Computed values

Tl2Pd2O7 in Fd-3m, cubic
functional: hybrid DFT (HSE06)
computed smallest direct band-gap energy Eg,dir: 2.55 eV
computed energy gap including spin-orbit interaction: 2.44 eV
computed minimum direct band gap with spin-orbit coupling: 2.44 eV

ZnAl2(SeO3)4 in Pc, monoclinic
functional: hybrid DFT (HSE06)
computed smallest direct band-gap energy Eg,dir: 5.52 eV
computed energy gap including spin-orbit interaction: 5.43 eV

K3Na3SnI8 in R-3m, rhombohedral
functional: r2SCAN+rVV10
computed smallest direct band-gap energy Eg,dir: 3.22 eV
computed energy gap including spin-orbit interaction: 2.89 eV

K2GaF5 in C2/m
functional: hybrid DFT (HSE06)
computed smallest direct band-gap energy Eg,dir: 8.34 eV
computed energy gap including spin-orbit interaction: 8.33 eV